Simulation summary

compound, symmetry, case, functional, remark, result
La3Al2I2, P-1, -, AM05, -, density of states within about 0.4 eV of the Fermi energy 0.644 states/eV per atom
tetragonal CaMg2Au2, No. 139, "In on the Mg site, 1 of 10 replaced", r2SCAN+SOC, -, density of states within about 0.4 eV of the Fermi energy 0.418 states/eV per atom
tetragonal Pt2CuAl, No. 123, -, r2SCAN+D3(BJ)+SOC, -, density of states within about 0.4 eV of the Fermi energy 0.210 states/eV per atom
hexagonal Sc7P3, No. 186, "neutral Sc interstitial, simulation box of 40 atoms", OFR2, -, density of states within about 0.4 eV of the Fermi energy 0.930 states/eV per atom
orthorhombic Ag2In, No. 62, -, rev-vdW-DF2, -, density of states within about 0.4 eV of the Fermi energy 0.295 states/eV per atom
monoclinic Hf2Nb3TiC6, No. 12, -, r2SCAN, -, density of states within about 0.4 eV of the Fermi energy 0.295 states/eV per atom
Sr2Ir3O8, C2/m, "N substituting for O (site 3 of 3), 1 in 16", r2SCAN, -, density of states within about 0.4 eV of the Fermi energy 0.307 states/eV per atom; spin polarisation in the vicinity of the Fermi level -17.60 %; total spin magnetic moment of the cell 1.007 μ_B; max. atomic spin moment ms 0.447 μ_B
tetragonal Ti8Ag4Al19Fe, No. 139, -, PBEsol, -, density of states within about 0.4 eV of the Fermi energy 0.490 states/eV per atom; spin polarisation in the vicinity of the Fermi level -9.29 %; max. atomic spin moment ms 1.938 μ_B
U2N3, P-3m1, "Hf substituting for U, 1 in 12", rVV10, -, density of states within about 0.4 eV of the Fermi energy 1.130 states/eV per atom; spin polarisation in the vicinity of the Fermi level 75.96 %; total spin magnetic moment of the cell 16 μ_B; max. atomic spin moment ms 1.218 μ_B
rhombohedral KRuO3, No. 148, -, r2SCAN+SOC, -, density of states within about 0.4 eV of the Fermi energy 0.370 states/eV per atom
tetragonal Mg2PdNi, No. 123, "Co on the Ni site, 25% Co-doped", LDA, -, density of states within about 0.4 eV of the Fermi energy 0.441 states/eV per atom; total spin magnetic moment of the cell 0.000 μ_B; max. atomic spin moment ms 0.000 μ_B
trigonal Pt4PdCu7, No. 164, "Mn on the Cu site (site 1 of 4), 14.3% Mn-doped", HSE12s, -, density of states within about 0.4 eV of the Fermi energy 0.290 states/eV per atom; spin polarisation in the vicinity of the Fermi level -1.13 %; total spin magnetic moment of the cell 4.327 μ_B; max. atomic spin moment ms 4.395 μ_B
tetragonal Ag7Al, No. 123, "Zn on the Al site, 1 of 4 replaced", r2SCAN+rVV10, doubtful, density of states within about 0.4 eV of the Fermi energy 0.284 states/eV per atom
monoclinic LaHfNbN3, No. 11, "neutral antisite Hf on the Nb sublattice, simulation box of 24 atoms", HSE06, -, density of states within about 0.4 eV of the Fermi energy 0.229 states/eV per atom
trigonal Hf2Ta3VC6, No. 156, "neutral Ta vacancy defect (site 2 of 3), simulation box of 48 atoms", r2SCAN+SOC, -, density of states within about 0.4 eV of the Fermi energy 0.261 states/eV per atom
monoclinic Y6Te3Se2, No. 12, "neutral Y vacancy defect (next to 3 Se and 3 Te), simulation box of 33 atoms", HSE12, -, density of states within about 0.4 eV of the Fermi energy 0.451 states/eV per atom